Calculated properties

[DD-r2SCAN] diamond cubic Si, aluminum–oxygen complex (Al_Si–O_i), μ_tot(q = 0) = 1 μB, μ_tot(q = -1) = 0 μB (remark: one charge is never the lowest (negative U); such values missed their lab check): vertical photoluminescence energy for electron capture at charge 0 = 0.72 eV, E_abs for hole photoemission to the valence band from q = 0 (vertical) = 0.43 eV
[hybrid DFT (HSE06)] w-AlN, palladium incorporated on the aluminum sublattice (Pd_Al), μ_tot(q = +1) = 2 μB, μ_tot(q = 0) = 3 μB (remark: such energies were too low in their lab check): vertical photoluminescence energy for electron capture at charge +1 = 3.75 eV, vertical excitation energy from the defect level to the CBM, initial charge state 0 = 5.08 eV, vertical luminescence energy for valence-band hole capture, initial defect charge 0 = 0.52 eV, E_abs for hole photoemission to the valence band from q = +1 (vertical) = 1.85 eV
[DFT (r2SCAN)] 4H-SiC (P63mc), Fe on Si's site, on the hexagonal site of Si, net spin 3 μB at charge +1 and 4 μB at charge 0 (remark: the spin is unsure; a lower electronic state was found; such energies were too low in their lab check): vertical photoluminescence energy for electron capture at charge +1 = 1.89 eV, vertical excitation energy from the defect level to the CBM, initial charge state 0 = 2.46 eV, vertical luminescence energy for valence-band hole capture, initial defect charge 0 = 0.15 eV, E_abs for hole photoemission to the valence band from q = +1 (vertical) = 0.71 eV
[hybrid DFT (HSE06)] α-Al2O3 (R-3c), nitrogen incorporated on the oxygen sublattice (N_O), μ_tot(q = +3) = 0 μB, μ_tot(q = +2) = 1 μB (remark: it has rearranged away from the named sites; a lower electronic state was found; such energies were too low in their lab check): vertical photoluminescence energy for electron capture at charge +3 = 1.93 eV, E_abs for hole photoemission to the valence band from q = +3 (vertical) = 6.19 eV